HSE06 on r²SCAN+rVV10 geometries gives Pca2_1 ZrO2:(La,Y) with 3.12% La and 3.12% Y on the cation sublattice and 1.56% charge-compensating V_O on the O sublattice (stress-free, one quasi-random Zr30LaYO63 cell, lowest unconstrained path found for polarization reversal in 32 formula units) a theoretical band gap (at the transition state) of 5.13 eV.
RPBE-D3//r²SCAN+rVV10 predicts that AlMe2Cl adsorbed on GaN(0001), with OH on three in four of the top Ga atoms and H2O on the rest (coverage 0.95 per nm², intact) (remark: not checked against measurements; the slab has an unscreened polarization field; counts from the monomer, though the vapour can be largely dimers; the surface is metastable, as it has a lower form) has a ΔE_ads (negative means binding) of -1.34 eV.
r²SCAN gives La-doped layered hexagonal Al0.75Sc0.25N (16.7% of cation sites, layers held flat) (stress-free, one quasi-random Al28Sc12La8N48 cell) (remark: not checked against measurements) a lattice constant a of 3.566 angstrom and a c-axis length of 4.545 angstrom.
harmonic transition-state theory on optB88-vdW//rev-vdW-DF2 predicts that the reaction Al(N(CH3)2)2* → Al(N(CH3)2)* + N(CH3)2* on Al-terminated θ-CuAl2(001) precovered with 13.7 O per nm² (1.46 nm² cell) (remark: the same calculation in rev-vdW-DF2 missed its lab check on clean surfaces' barriers; the surface itself rearranges; the layer rearranges into a lower form than its reference; the layer has a lower arrangement that the search missed; the saddle has no imaginary mode on a rigid slab; may include a further rebuilding of the surface; may be too fast, as any rise to the separated fragments isn't counted) has a common logarithm of the rate constant of the back reaction in s⁻¹ per site, at 300 °C and unit coverages of 7.1.
one-shot HSE06 on r²SCAN+rVV10 orbitals and geometries gives an m-Hf0.5Zr0.5O2 (-111) slab in vacuum (P21/c, 3 cation layers) (Hf and Zr in alternate planes, in-plane lattice relaxed, with areas as cut, bare) (remark: not checked against measurements) a surface energy γ (mean of both faces) of 1.03 J m⁻² and an E_rel (reference: bulk monoclinic P21/c) of 473.0 meV per cation.
LAK on r²SCAN geometries predicts that a Zn atom (bonded to 4 O; to 5 O without the defect; 2.77 Å from the defect) at interstitial H (charge +1; as a hydroxyl; nearest metals Zn at 2.3 Å, Ga at 2.5 Å, In at 2.7 Å, Zn at 2.8 Å and Ga at 3.0 Å) in amorphous In-Ga-Zn-O (In:Ga:Zn = 1:2:1) (remark: such values missed their lab check; a learned potential made the glass; includes a lasting rearrangement of the glass) has a ⁶⁷Zn quadrupole coupling C_Q (eQV_zz/h) of 34.9 MHz.
r²SCAN + T-matrix and Boltzmann transport predicts that a B dopant on a Ga site in cubic GaP (neutral, 1e20 defects/cm³, 300 K, relaxation-time approximation) (remark: this method missed its lab check) has a frequency at which the cumulative κL reaches 50% of its total of 1.8 THz and a phonon MFP at 50% thermal conductivity accumulation of 650 nm.
HSE06-D3(BJ)//r²SCAN+rVV10 with a CCSD(T) cluster correction gives the reaction H(g) + F* → HF(g) (abstraction by a radical) at a surface C atom on otherwise hydrogen-terminated 4H-SiC(000-1) surface (a neighbouring C bears H, 0.98 nm² cell) (remark: not checked against measurements) an adsorption energy prior to reaction (negative values indicate binding) of -0.02 eV, an E(separated products) − E(separated reactants) of -1.69 eV, a pre-desorption reaction energy E_rxn (vs. separated reactants) of -2.02 eV and a volatile by-product desorption energy of 0.33 eV.
LAK predicts that LiAg2Ge (space group Fm-3m) (remark: not checked against measurements) has a ρ₀λ figure of merit in the constant-mean-free-path approximation of 11.6 ×10⁻¹⁶ Ω m².
GGA-PBEsol gives F at the coincidence interface of Ir(111) with TiN(001) (one solute atom per 1.02 nm², matched at 16:11 surface cells, rotated by 4.3°, TiN strained by 3.6% and 0.3%) (remark: the same calculation in r2SCAN missed its lab check; an idealized interface, with no sites tried inside the TiN) a ΔW_sep per solute atom (Rice-Wang), solute on the TiN fracture surface, negative for embrittlement of -3.56 eV.
DD-PBE0 on r²SCAN geometries predicts that interstitial Tl in amorphous SiO2 (Fermi level at mid-gap) (remark: not checked against measurements; a learned potential made the glass) has a q of the most stable charge state of 1 e.
r²SCAN+rVV10 predicts that halite-structured Al0.75Sc0.25N with a cation-site Mg occupancy of 6.25% and compensating nitrogen vacancies making up 2.08% of the N sublattice (stress-free, one quasi-random Al33Sc12Mg3N47 cell) (remark: not checked against measurements) has a lattice constant a of 4.192 angstrom.
r²SCAN+rVV10 predicts that a surface As atom (bonded to 3 In; level with the surface's top heavy atom; one of 6 alike) of bare InAs(110) has a shortest As-In bond distance of 2.61 angstrom and an As-In bond length (max) of 2.66 angstrom.
r²SCAN predicts that a Mg dopant on an Al site in alpha-Al2O3 (space group R-3c) (in its lowest form at each charge) (remark: not checked against measurements) has a lowest principal value of the elastic dipole tensor for q = -1, EF = E_VBM (positive = expansive) of 1.0 eV, a middle principal elastic dipole moment at charge -1, Fermi level at VBM (sign convention: positive expands the crystal) of 10.5 eV and a largest elastic dipole eigenvalue at charge -1, Fermi energy at the valence-band maximum (positive if the lattice expands) of 10.5 eV.
LDA gives wurtzite GaN containing 16.7 at.% yttrium relative to total cations ((0001) film at -3% biaxial strain, one quasi-random Ga40Y8N48 cell) (remark: not checked against measurements) a squared thickness-mode coupling factor k_t² of 1.4 %.
rev-vdW-DF2 predicts that gaseous Ga3(C6H14Sb)3(Me)6 (C6H14Sb has SMILES C[CH](C)[Sb-][CH](C)C) (from the crystal with space group P21/c, 4 formula units per primitive cell) has a dipole moment μ of 0.92 D, a mean Ga-C bond length of 1.998 angstrom and a mean Ga-Sb bond length of 2.718 angstrom.
scalar-relativistic ωB97M-V gives a single gas-phase pair of neutral Na and Se atoms (lowest electronic state found, head-on collision, by centre-of-mass energy) (remark: not checked against measurements) a minimum interatomic separation R_min in a collision at 1000 eV of 0.454 angstrom and a minimum interatomic separation R_min in a collision at 3000 eV of 0.2992 angstrom.
HSE gives CaIn2 (space group P63/mmc) (r2SCAN structure) a ρ₀λ product along a (constant mean free path approximation) of 59.0 ×10⁻¹⁶ Ω m², a (ρ₀λ)_c, constant mean free path of 128 ×10⁻¹⁶ Ω m² and a ρ·λ (constant-MFP model, with ρ taken as 3/Tr σ) of 72.0 ×10⁻¹⁶ Ω m².
DD-RSH-CAM gives a Na dopant on an As site in As2Se3 (space group C2/m) (on the 4i site with 3 Se neighbours at a mean 2.47 Å) a d_min(Na–Se), q = 0 of 2.92 angstrom, a magnitude of the Na displacement from its lattice site for defect charge 0 of 0.58 angstrom, a d_min(Na–Se), q = -2 of 2.90 angstrom and a magnitude of the Na displacement from its lattice site for defect charge -2 of 0.61 angstrom.
r²SCAN predicts that P at the Σ5 (001) twist GB in bcc Mo (most stable site, one solute atom per 0.99 nm²) has a nearest Mo neighbor distance of the P solute of 2.50 angstrom, a Bader charge of solute P of -1.13 e and a Voronoi atomic volume of segregated P of 14.3 Å^3.
HSE06-D3(BJ)//r²SCAN+rVV10 predicts that the reaction F* + BuSH → SBu* + HF (BuSH = butanethiol) on a-HfO2 (F coverage: 6.7 nm⁻²) (1.19 nm² cell) (remark: not checked against measurements; one patch of a glass that a learned potential made; other bonds change too; the slab has a lower form) has a ΔE_rxn (separated reactants → adsorbed products) of -0.76 eV, a ΔE, separated reactants → separated products of 0.27 eV and an energy required to desorb the gaseous product of 1.03 eV.
transition-state theory on ωB97M-V//r²SCAN+rVV10 gives the reaction N-H* + Ru(EtCp)2 → N-Ru(EtCp)* + EtCpH (Ru(EtCp)2 = bis(ethylcyclopentadienyl)ruthenium) at a full inhibitor layer of CF3COOH (bound by CF3COOH + NH2* → C2O2F3* + NH3; 3.4 per nm²), less one molecule per cell, on amorphous Si3N4 with 4.3×10¹⁴ cm⁻² NH2 and 4.3×10¹⁴ cm⁻² NH (1.16 nm² cell, gas at 10 Pa) (remark: not checked against measurements; its edge-sharing tetrahedra may be unusually reactive; one patch of a glass that a learned potential made; the slab has a lower form; with estimated vibrations) an Arrhenius parameter Ea for the rate constant from the adsorbed state at 250 °C of 3.25 eV, a common logarithm of the forward reaction rate coefficient (per second, from the adsorbed state) at 250 °C of -18.4, a log10 of the reverse rate constant in s⁻¹ at 250 °C of 6.1, an activation energy from the local Arrhenius slope for gaseous product desorption at 250 °C of 0.87 eV, a log10[k_des(product) (s⁻¹)] at 250 °C of 10.0 and a lg of the reactive collision probability at the surface at 250 °C of -28.3.
PBE0-D3(BJ)/SMD//B3LYP-D4 predicts that the aqueous cleavage of the Zr-N bond of Zr(OH)3-NH2 (a cluster model of the oxidised surface of a nitride of Zr) by acid hydrolysis with H3O⁺ (3 further explicit waters, etchant at 1 mol/L, hydrolysis) (remark: this method missed its lab check; the change with temperature is unreliable; the metal has fewer neighbors than in many solids, so may react far more easily than its film; the metal may hold too few waters; ωB97M-V's barriers on metals are below measured ones) has a base-10 logarithm of the per-bond Eyring rate in s⁻¹ at 80 °C and an etchant concentration of 1 mol L⁻¹ of 5.5 and a base-10 logarithm of the per-bond Eyring rate in s⁻¹ at 160 °C and an etchant concentration of 1 mol L⁻¹ of 6.9.
DD-r²SCAN gives a Li dopant on a Ga site in β-Ga2O3 (space group C2/m) (on the Ga site with 6 O neighbours at a mean 2.00 Å, net spin 1 μB at charge -1 and 0 μB at charge -2, in a metastable form at charge -1) a (-1/-2) thermodynamic transition level above the valence band edge of 2.13 eV and a (-1/-2) thermodynamic transition level below the conduction band edge of 3.41 eV.
DD-r²SCAN gives a lattice vacancy next to a substitutional Zn dopant in diamond cubic Si (space group Fd-3m) (in its lowest form at each charge) a minimum principal component of the elastic dipole tensor for q = 0 (positive = expansive) of -22.5 eV, a median of the three elastic dipole tensor eigenvalues for the defect with charge 0 (positive when the crystal tends to expand) of -10.8 eV and a P1 in the 0 charge state (elastic dipole principal values ordered P1 ≥ P2 ≥ P3, positive for dilatation of the crystal) of -10.8 eV.
GGA-PBEsol gives HgTaS2 (space group R-3m) (r2SCAN structure) (remark: without dispersion, so weakly bound layers or chains may lie too far apart; the lattice has imaginary phonons at 295 K in one or more functionals) a G/A (ballistic) across (0001) of 0.172 ×10¹⁵ S/m², a G/A (ballistic) across (10-10) of 0.467 ×10¹⁵ S/m², a G/A (ballistic) across (11-20) of 0.463 ×10¹⁵ S/m² and a G/A (ballistic) across (10-11) of 0.463 ×10¹⁵ S/m².
rev-vdW-DF2 gives PF3* dissociation to PF2* + F* on the CoSi(100) surface exposing both Co and Si (remark: not checked against measurements) an energy change of the surface reaction, each species adsorbed on its own of 0.28 eV.
r²SCAN on r²SCAN+rVV10 geometries gives an O atom (in Cl3MoO; bonded to Mo, and to Ir of the surface) of reacted MoOCl4 (split into Cl3MoO (on Ir) and Cl (on Ir)) on bare Ir(111) (coverage 0.98 per nm²) (remark: other products may be lower) an atoms-in-molecules (AIM) charge on O in the ground state of -0.81 e, a QTAIM charge of O in the presence of the core hole, including the hole's charge of -0.62 e and an increase in the adsorbate's Bader electron population with the core hole (an overestimate of the charge transfer) of 0.91.
PBEsol (partly with r²SCAN force constants) + T-matrix and Boltzmann transport gives a P dopant on a Ga site in zinc-blende GaAs (charge +1, 1 unpaired electron, no free-carrier scattering, 1e20 defects/cm³) (remark: the same calculation in r2SCAN missed its lab check on dopants that give free carriers; the defect's scattering is probably a little low; leaves out scattering by the defect's spin or reorientation; from a small supercell, whose images affect the defect strongly) a lattice thermal conductivity κL at 300 K including only the force-constant perturbation of the defect of 19.6 W/(m·K).
LDA gives rutile-phase TiO2 containing 2 Al in place of Ti and 1 vacant O site per 16 formula units (lowest arrangement found, (110) film at +2% biaxial strain, space group Cm, the ideal rutile cell's axes a ≤ b) (remark: the same calculation in PBEsol on the r2SCAN+rVV10 structure missed its lab check; the rutile cell can't hold a distortion that may lower it; for one orientation of the dopants) an aa component of the electronic dielectric tensor of 6.25, an ε^∞_bb of 6.25 and an ε^∞_cc of 7.48.
r²SCAN ΔSCF predicts that an N atom (bonded to 6 Ti at 1.91 to 2.47 Å; 2.2 Å from the defect's centre; 1.8 Å into the electrode from the electrode's outer plane against the amorphous HfO2) at interstitial O (3.2 Å into the electrode from the electrode's outer plane against the amorphous HfO2) in a stack of a-HfO2/a-SiO2 between TiN(001) electrodes with 1.7 extra O atoms per nm² (remark: atoms' shifts narrowly missed their lab check; one small model of the interface) has a N 1s binding energy shift with respect to the same atom without the defect of -0.72 eV.
G₀W₀@r²SCAN + r²SCAN relaxation energies gives an interstitial Ti atom in polar orthorhombic ZrO2 (remark: a lower state may be missing; less sure for a partly filled d or f shell; the host's gap may be too narrow; not converged with the cell's size; not checked against measurements) a (+4/+3) thermodynamic transition level above the valence band edge of 2.79 eV.